gaseous Cu(OH)(iPr-amd), name: (N,N'-diisopropylacetamidinato)(hydroxo)copper by ωB97M-V//ωB97X-D3(BJ) -> change in cation energy upon geometry optimization from the neutral structure -0.22 eV, E(anion, rearranged minimum) − E(anion, neutral geometry) -1.28 eV
(101) face of α-cristobalite SiO₂ carrying 4.9 NH₂ per nm², etch step (*O)SiF3 + HF(g) + H2O(g) → *OH + H2O(g) + SiF4(g) (HF breaking the last Si-O back bond, with H2O as the proton's relay; once the site has reacted with 2 HF), 1.63 nm² supercell by rev-vdW-DF2//r2SCAN+rVV10 (remark: not checked against measurements; a proton is already shared or passed in the adsorbed state; the surface is metastable, as it has a lower form) -> coadsorption energy E_coads of both reactant molecules (negative = bound) -1.27 eV
bare (101̄0)-oriented GaN surface, ordered monolayer of the thiol C6HF5S (R-SH → RS* + H*, R = pentafluorophenyl, H* on a surface anion) by rev-vdW-DF2 (remark: this kind of calculation missed its lab check) -> grafting density σ with minimum energy per molecule (σ = 2.43, 3.04 or 4.06) 2.43 molecules/nm²
NH₂/NH-terminated β-Si₃N₄(0001) (6.0 and 6.0 nm⁻², respectively), reaction N-AlEt2* + NH3 + NH3 → N-AlEt(NH2)* + C2H6 + NH3 (co-reactant's ligand exchange; following N-H* + AlEt3 → N-AlEt2* + C2H6; the grafted Al is bonded to one N and two NH2 of the surface), 1.50 nm² surface cell by rev-vdW-DF2//r2SCAN+rVV10 (remark: not checked against measurements; includes a rearrangement of the surface; other bonds change too) -> coadsorption energy of the two molecules before reaction (negative when bound) -1.22 eV
Al(CH₃)F* → Al(CH₃)* + F* on the Al-terminated Ni₂Al₃(101̄1) surface by RPBE//rev-vdW-DF2 (remark: this method puts whole depositions too far uphill) -> ΔEr (each adsorbed species calculated separately) -0.35 eV
θ-CuAl₂ with Ta substituted on Cu sites at the (112)[11̄0] symmetric tilt grain boundary, one impurity atom per 0.83 nm² by r²SCAN (remark: not checked against measurements) -> E_seg at the most stable segregation site, relative to a substitutional site in bulk CuAl₂ (negative if bound) -1.58 eV
interstitial O near the interface of amorphous HfO2 on amorphous InGa3Zn2O8, 1.0 Å into the amorphous InGa3Zn2O8 from interface 2, bonded to 1 Hf + 1 In + 2 O at charge +2, bonded to 2 Hf + 1 In at charge -2 by HISS (remark: one site in one model; the glass itself may hold the carrier; not converged with the cell's size; the same calculation in HSE06 missed its lab check) -> E(+2/+1) − EV, with EV of amorphous InGa₃Zn₂O₈ 0.66 eV
amorphous In-Zn oxide (In:Zn = 1:2), O atom (bonded to 3 In and 1 Zn; 3.29 Å from the defect) at an O vacancy (charge +2; the missing O was bonded to 1 In and 3 Zn; nearest metals Zn at 2.3 Å, In at 2.4 Å, Zn at 2.8 Å, Zn at 2.9 Å and Zn at 3.0 Å) by r²SCAN (remark: not checked against measurements; a learned potential made the glass; without the cell's charged background, about 0.2 eV higher per unit of positive charge; with the core hole its sign may differ) -> initial-state O 1s binding energy relative to the average for oxygen in the defect-free film 0.00 eV, O 1s binding energy shift in the initial-state approximation, relative to the same atom without the defect 0.10 eV
carbon incorporated interstitially at the coincidence phase boundary between (001)-oriented TiSi₂ in the C54 structure and N-terminated, (111)-oriented TiN, 1.38 nm² per solute atom, 7:19 coincidence of surface unit cells, 4.2° in-plane rotation, strain in TiN of -3.1% and -3.6%, a-axis shortest and c-axis longest by RPBE (remark: the same calculation in r2SCAN missed its lab check; an idealized interface, with no sites tried inside the TiN; may depend strongly on the coverage; the host has moments that may be an artifact; the conductor would break within itself first; the fracture surfaces are metastable) -> ΔW_sep per solute atom (Rice-Wang), solute on the TiN fracture surface, negative for embrittlement -0.54 eV
NbSi2 [P6222], dissolved Bi, rich limits set by the pure elements or spontaneous vacancies, ignoring other compounds by PBEsol on r2SCAN geometries (remark: the same calculation in r2SCAN missed its lab check) -> equilibrium activation energy Q for diffusion via Si vacancies in the Nb-rich limit, measured from its lowest-energy site 2.23 eV, equilibrium Ea for Si-vacancy-assisted diffusion from the ground-state site, Si-rich 3.22 eV
sapphire (aluminum oxide), Hf–vacancy defect pair (Hf_Al–V_Al), charge -1, spin 1/2, about C1 symmetry, nucleus: Al with 6 O at 1.83 to 1.96 Å, 1.87 Å from the atom with the most spin by r2SCAN on HSE06 geometries -> ²⁷Al CQ -1.78 MHz, site spin magnetisation (Voronoi-cell integration) -0.007 electrons
(Na, Ta) co-substituted perovskite CaTiO₃ (4 Na on Ca sites and 4 Ta on Ti sites per 8 formula units), one quasirandom arrangement, vanishing stress tensor, sp. gr. P1, pseudocubic directions labeled so that a ≤ b ≤ c by r2SCAN+rVV10 (remark: this method missed its lab check; the perovskite cell's tilts and polarity may come from its cation order; the cell is polar, so this may be a frozen ferroelectric's response; its force constants are noisier than usual) -> wavenumber of the soft transverse optical phonon polarised along a 81 cm^-1, soft TO mode frequency for E ∥ b 64 cm^-1, soft-mode frequency (E ∥ c) 100 cm^-1, proportion of the ionic dielectric response along a arising from the soft phonon 0.12, soft-mode fraction of the ionic dielectric constant along b 0.24, soft-mode share of the c-axis lattice permittivity 0.14
diamond cubic Si [Fd-3m], interstitial Cu, charge +1 by PBEsol (partly with r2SCAN force constants) + T-matrix (remark: not checked against measurements) -> lowest resonant phonon-scattering frequency, sharp or broad, from the scattering phase shifts 1.8 THz
4H-silicon carbide, C–Cl defect pair (C_Si–Cl_C), hexagonal (h) C site and quasicubic (k) Si site, spin moment 1 μB (q = +2) and 0 μB (q = +1), metastable at q = +2 by DD-r2SCAN (remark: such values missed their lab check) -> Franck–Condon shift dFC in charge state +2, from the geometry of charge state +1 0.77 eV, Huang–Rhys factor S for relaxation in charge state +2 from the geometry of charge state +1 12, effective phonon frequency ħΩ for charge state +2 in the +2/+1 configuration coordinate diagram 61 meV, Franck–Condon shift dFC in charge state +1, from the geometry of charge state +2 0.47 eV, Huang–Rhys factor S for relaxation in charge state +1 from the geometry of charge state +2 7.6, effective phonon frequency ħΩ for charge state +1 in the +2/+1 configuration coordinate diagram 56 meV
ZrSiO4 [I41/amd], Al on Si's site next to a vacancy of O, charge 0, spin 1/2, about Cs symmetry, nucleus: Zr with 8 O at 2.12 to 2.28 Å, 3.63 Å from the atom with the most spin by DD-PBE0 on HSE06 geometries (remark: the isotropic part is numerically unsure by about 3 MHz; the isotropic part lacks core polarization) -> ⁹¹Zr Fermi contact term A_iso -14.2 MHz
SiH₂Cl₂/PtSi(011) (b < a < c setting, Si-terminated) with 15.8 Si/nm² preadsorbed, 1.58 nm² surface supercell by rev-vdW-DF2 (remark: this method missed its lab check on clean surfaces; the search may have missed a lower arrangement of the layer) -> adsorption energy ΔE_ads (exothermic negative) -0.42 eV, adsorption energy difference from the bare surface (positive if weaker) -0.06 eV
cubic ordered AlSb₀.₇₅As₀.₂₅ [P4̄3m, No. 215], interstitial C atom (Cᵢ), ordered alloy, chemical potentials referenced to the elemental phases by HSE06 (remark: a lower state may be missing; not checked against measurements) -> midgap formation energy 4.16 eV, ground-state defect charge for EF − EV = Eg/2 0.00 e, formation energy (charge +1, Fermi level at VBM) 3.88 eV, formation energy (charge 0, Fermi level at VBM) 4.16 eV, formation energy (charge -1, Fermi level at VBM) 5.02 eV, formation energy (charge -2, Fermi level at VBM) 6.13 eV
amorphous InGaZnO4 (cooled at 270 K/ps), O atom (bonded to 2 In, 1 Ga and 1 Zn; 3.07 Å from the defect) at an O vacancy (charge +2; the missing O was bonded to 1 In and 2 Ga; nearest metals Ga at 2.0 Å, In at 2.1 Å, In at 2.8 Å, Ga at 3.0 Å and Ga at 3.1 Å) by r²SCAN (remark: not checked against measurements; a learned potential made the glass; without the cell's charged background, about 0.2 eV higher per unit of positive charge; with the core hole its sign may differ) -> initial-state O 1s binding energy relative to the average for oxygen in the defect-free film 0.46 eV, O 1s binding energy shift in the initial-state approximation, relative to the same atom without the defect 0.03 eV
[Hg(C₂O₄)₂(H₂O)₂]²⁻ dianion in the aqueous phase, distorted square pyramidal, singlet, ligand bound by 3 carboxyl O; ligand, in any protonation state: oxalate by ωB97M-V/SMD//B3LYP-D4 with no outer waters -> E_HOMO -9.296 eV, lowest unoccupied MO energy (orbital may be spatially diffuse) 0.286 eV, gas-to-solution transfer energy (continuum solvent model) -825.0 kJ mol⁻¹, dipole moment (origin at the center of mass) 18.45 D
amorphous In-Zn oxide (In:Zn = 2:1), O atom (bonded to 3 In; 2.92 Å from the defect) at interstitial H (charge -1; as a hydroxyl; nearest metals Zn at 2.4 Å, In at 2.5 Å, Zn at 2.6 Å, In at 2.8 Å and In at 3.1 Å) by HSE06 on r2SCAN geometries (remark: such values missed their lab check; a learned potential made the glass; metals trap two of the electrons, and in HSE06 such forms are almost never as stable as charge +1; includes a lasting rearrangement of the glass; the sign means little, as η is near 1) -> ¹⁷O quadrupole coupling C_Q (eQV_zz/h) 3.92 MHz
the reaction AlCl3* → AlCl2* + Cl* on Al-terminated RuAl(100) precovered with 2.5 Me-amd per nm², 1.61 nm² cell, Me-amd: N,N'-dimethylacetamidinate by harmonic transition-state theory on r2SCAN+rVV10//rev-vdW-DF2 (remark: the same calculation in rev-vdW-DF2 missed its lab check on clean surfaces' barriers; the barrier may be too high, as the path starts above the reactants' lowest state; the saddle has no imaginary mode on a rigid slab; may be too fast, as any rise to the separated fragments isn't counted) -> base-10 logarithm of the reaction probability per incident gas molecule at 300 °C, if not blocked by the layer 0.0
zinc-blende boron nitride, O–S defect pair (O_N–S_N), charge +1, spin 1/2, about Cs symmetry, nucleus: O with 3 B at 1.54 to 1.55 Å, part of the defect, 2.11 Å from the atom with the most spin by DD-PBE0 on HSE06 geometries (remark: this charge is never the stable one) -> ¹⁷O isotropic hyperfine coupling constant -204 MHz, anisotropic part b of the ¹⁷O hyperfine interaction (A∥ = a_iso + 2b) -9.63 MHz, ¹⁷O quadrupolar coupling constant CQ 7.13 MHz, site spin magnetisation (Voronoi-cell integration) 0.079 electrons
the reaction Zn(C2H5)2* → Zn(C2H5)* + C2H5* on Mo(110) precovered with 8.0 Cl per nm², 1.12 nm² cell by harmonic transition-state theory on RPBE//rev-vdW-DF2 (remark: the saddle has no imaginary mode on a rigid slab; the layer rearranges into a higher form than its reference, and a lower one may exist; may be too fast, as any rise to the separated fragments isn't counted) -> base-10 logarithm of the reaction probability per incident gas molecule at 300 °C, if not blocked by the layer -20.8
monoclinic hafnia [P2₁/c, No. 14], Sn–Y defect pair (Sn_Hf–Y_Hf), charge 0, spin 1/2, about C1 symmetry, nucleus: O with 3 Hf at 2.16 to 2.20 Å and 1 O at 2.23 Å, with the most spin by DD-PBE0 on HSE06 geometries -> ¹⁷O isotropic hyperfine coupling constant -53.9 MHz, anisotropic part b of the ¹⁷O hyperfine interaction (A∥ = a_iso + 2b) -93.8 MHz, ¹⁷O quadrupolar coupling constant CQ -9.60 MHz, site spin magnetisation (Voronoi-cell integration) 0.584 electrons
reaction of Pt(acac)2* with H* to form Pt(acac)* and Hacac* on the Pt(111) surface, Hacac: acetylacetone (enol), acac: acetylacetonate by r2SCAN+rVV10//rev-vdW-DF2 (remark: this method puts whole depositions too far uphill) -> ΔEr (each adsorbed species calculated separately) 0.35 eV
interstitial H in amorphous In-Si-O with an In/Si atomic ratio of 14/1, charge -1, hydroxyl O bonded to In at 2.21 and 2.23 Å, next O at 1.92 Å from H by r²SCAN (remark: a learned potential made the glass; this method's wavenumbers just missed their lab check) -> harmonic O–H stretch wavenumber 3352 cm^-1, r(O–H) 0.984 Å, Bader charge of H 0.59 e
amorphous 3:2:1 indium-gallium-zinc oxide, Ga atom (bonded to 5 O; to 4 O without the defect; 2.33 Å from the defect) at interstitial H (charge -1; as a hydroxyl; nearest metals Ga at 2.3 Å, Ga at 2.5 Å, In at 2.6 Å, In at 3.1 Å and In at 3.2 Å) by r²SCAN (remark: such values missed their lab check; a learned potential made the glass; metals trap two of the electrons, and in HSE06 such forms are almost never as stable as charge +1; includes a lasting rearrangement of the glass) -> ⁷¹Ga quadrupolar coupling constant C_Q -11.0 MHz, ηQ 0.29
Si₀.₅Ge₀.₅(001)/SiO₂ interface with Si₀.₅Ge₀.₅ pseudomorphically strained to Si, Si dangling bond (backed by two Si and one Ge, a centre of the Pb family) near the interface, 0.9 Å into the Si0.5Ge0.5 from interface 1, total charge 0, reaction: Si-H → bare Si + H in a nearby bond by HISS (remark: one path at one site in one model; more than one step, with one saddle converged; the products have a lower arrangement; the same calculation in HSE06 missed its lab check) -> barrier height for the reverse reaction 0.71 eV
HfF4(100), ligand transfer F* + Ti(NMe2)4 → NMe2* + TiF(NMe2)3, which hands NMe2 to a top Hf atom (originally bonded to 6 F), 1.52 nm² cell by rev-vdW-DF2//r2SCAN+rVV10 (remark: not checked against measurements) -> relative energy of the most stable bound configuration found, referenced to the separated reactants -2.15 eV, reaction energy from the most stable bound state found to the separated products 1.62 eV
amorphous indium-gallium oxide (1:1 In:Ga), O atom (bonded to 1 In and 2 Ga; 3.27 Å from the defect) at an O vacancy (charge +2; the missing O was bonded to 2 In and 1 Ga; nearest metals In at 2.1 Å, In at 2.7 Å, Ga at 3.0 Å, Ga at 3.0 Å and Ga at 3.2 Å) by HSE06 on r2SCAN geometries (remark: such values missed their lab check; a learned potential made the glass; includes a lasting rearrangement of the glass) -> ¹⁷O quadrupole coupling C_Q (eQV_zz/h) 6.55 MHz
solid Mg(C14H29OSi2)2 (C14H29OSi2 has SMILES C[Si](C)(C)[CH-]C=C(CC1CCCO1)[Si](C)(C)C), molecular crystal, space group Pccn, 4 formula units per primitive cell by rev-vdW-DF2 (remark: this method missed its lab check on differences between like compounds; this functional's sublimation energies depend on the pseudopotentials) -> static sublimation energy without vibrational contributions 175.1 kJ mol⁻¹, estimated sublimation enthalpy ΔH_sub at 298 K (static ΔE_sub − 2RT) 170.1 kJ mol⁻¹, static sublimation energy without molecular relaxation 191.3 kJ mol⁻¹, intramolecular energy change on going from the crystal conformation to the relaxed gas-phase conformation -16.2 kJ mol⁻¹
adsorbate-free Ir (111) facet, C atom (in C2H5N; bonded to 3 H and N) of the adsorbed product of the step NMe2* → MeN=CH2* + H* (earlier: NMe2 is adsorbed alone), adsorbate coverage of 0.98 per nm² by PBEsol ΔSCF on r2SCAN+rVV10 geometries (remark: its lab check passed, but had no case like this; the product may have lower forms) -> EB(C 1s) (EF = 0, calibrated to one experimental line) 284.91 eV